Compound & Space group & System & Method & Result \\
\hline
Ti6InC & R-3 & - & DFT (r2SCAN) & formation enthalpy -0.32 eV per atom \\
hexagonal Laves phase PrOs2 & - & - & DFT (r2SCAN) & worst-axis ρ0λ 12.0 ×10⁻¹⁶ Ω m² \\
F5 O2 Ta1 & Imm2, No. 44 & - & hybrid DFT (HSE06) & calculated band gap Eg 4.86 eV \\
samarium copper silicide SmCuSi & P63/mmc, No. 194 & - & DFT (r2SCAN) & real part ε1 of the complex permittivity for 633 nm light -4.2; imaginary part of the dielectric constant at a wavelength of 633 nm 10 \\
B1 F3 O1 Pb1 & P21/c, No. 14 & - & r2SCAN+rVV10 shifted to the HSE06 gap & n (λ = 589 nm, E at 7° to c) 1.77; b-axis refractive index at 589 nm 1.78; RI at 589 nm (almost normal to the bc plane) 1.79 \\
La8GaAl7O24 & Pm-3m & - & DFT (r2SCAN) & La 5d orbital occupancy per atom 1.1; barycentre of the filled part of the La 5d band referenced to the valence band edge Ev -2.60 eV; La 4f orbital occupancy per atom 0.2; barycentre of the filled part of the La 4f band referenced to the valence band edge Ev -1.61 eV; Ga 4s orbital occupancy per atom 0.4; barycentre of the filled part of the Ga 4s band referenced to the valence band edge Ev -6.52 eV \\
Sc3Au2Sn & Cmmm & - & DFT (r2SCAN) & ⟨ε2^inter⟩ (800–2500 nm) 26 \\
La-Ag-Sn compound La2AgSn & P4/mmm, No. 123 & 119Sn Mössbauer effect & DFT (r2SCAN) & δ(Sn) relative to CaSnO3 or SnO2 1.98 mm/s; QS(Sn) 0.19 mm/s; Vzz at the Sn nucleus -2.31 ×10²¹ V/m²; EFG asymmetry parameter η at the Sn site 0.00 \\
Sc-Mg-Pd compound ScMg2Pd2 & C2/m, No. 12 & - & DFT (r2SCAN) & bare Drude plasma energy 4.65 eV; lowest unscreened intraband plasma energy over electric-field directions 3.70 eV; lowest plasmon energy 11.91 eV; LSPR quality factor −ε′/ε″ (λ = 633 nm) 0.59; total solar absorptance of an opaque surface 38 %; daylight transmittance of a 10 nm film 33 % \\
Br2 Mg2 Se1 & R-3m, No. 166 & - & r2SCAN+rVV10 & ab-plane effective electron mass 0.35 m0; c-axis electron effective mass 1.6 m0 \\
yttrium iron arsenide YFe4As2 & P42/mnm, No. 136 & - & DFT (r2SCAN) & average QTAIM charge of Y 1.68 e; average QTAIM charge of Fe 0.21 e; average QTAIM charge of As -1.26 e \\
scandium titanium nitride ScTi2N & Cmmm, No. 65 & - & DFT (r2SCAN) & real part ε1 of the complex permittivity for 633 nm light -4.9; imaginary part of the dielectric constant at a wavelength of 633 nm 19 \\
Rb2PrPmSe4 & P2/m & - & r2SCAN+rVV10 & Rb 4p orbital occupancy per atom 6.0; barycentre of the filled part of the Rb 4p band referenced to the valence band edge Ev -10.30 eV; Pr 5d orbital occupancy per atom 1.8; Pm 5d orbital occupancy per atom 1.8; Se 4p orbital occupancy per atom 4.9; barycentre of the filled part of the Se 4p band referenced to the valence band edge Ev -1.33 eV \\
Ti-Pd-Pt compound Ti5Pd4Pt & P4/mmm, No. 123 & - & DFT (r2SCAN) & bulk modulus B0 174 GPa \\
Ca1 N4 Sc2 Si1 & Cmcm, No. 63 & - & DFT (r2SCAN) & stiffness matrix element C11 392 GPa; stiffness matrix element C12 69.9 GPa; stiffness matrix element C13 77.1 GPa; stiffness matrix element C22 361 GPa; stiffness matrix element C23 78.8 GPa; stiffness matrix element C33 363 GPa \\
Mg-Ta-Pd compound Mg2TaPd9 & P4/mmm, No. 123 & - & DFT (r2SCAN) & CIELAB lightness L* 85; CIE a* -4; b* 6; CIELAB chroma 7 \\
Tl2CrU2S6 & C2/m & - & r2SCAN+rVV10 & NN Cr–S separation 2.48 Å; NN U–S separation 2.73 Å; NN Tl–S separation 3.16 Å \\
Sc-Pd-Ag compound Sc3Pd2Ag3 & P-62m, No. 189 & - & DFT (r2SCAN) & imaginary dielectric function ε2 (interband only) at 3 eV 8.2; imaginary dielectric function ε2 (interband only) at 5 eV 7.5 \\
rubidium nickel platinum selenide Rb2NiPt2Se4 & Fmmm, No. 69 & - & r2SCAN+rVV10 & hole mass parallel to the c-axis 0.69 m0; m*h,b 1.0 m0; mh* along a 1.8 m0 \\
strontium copper manganese telluride SrCuMnTe3 & P21/m, No. 11 & - & r2SCAN+rVV10 & magnetization M 0.69 μB/atom \\
Ga1 Ge1 K1 Te3 & Cmcm, No. 63 & - & r2SCAN+rVV10 & real part ε1 of the complex permittivity for 633 nm light 14; imaginary part of the dielectric constant at a wavelength of 633 nm 6.0 \\
At1 O6 Pt1 Rb1 & P312, No. 149 & - & DFT (r2SCAN) & ab-plane effective electron mass 5.0 m0; c-axis electron effective mass 2.3 m0 \\
Cl1 Li1 Se1 Sr1 & R-3m, No. 166 & - & r2SCAN+rVV10 & average QTAIM charge of Li 0.88 e; average QTAIM charge of Sr 1.57 e; average QTAIM charge of Se -1.62 e; average QTAIM charge of Cl -0.83 e \\
potassium tetracyanoplatinate(II) (K2Pt(CN)4) & Pccn, No. 56 & - & r2SCAN shifted to the HSE06 gap & n(0) 1.72; electronic dielectric constant 2.96; optical constant n at 589 nm 1.78; birefringence Δn at long wavelengths 0.132; Δn at 589 nm 0.058; constringence 12 \\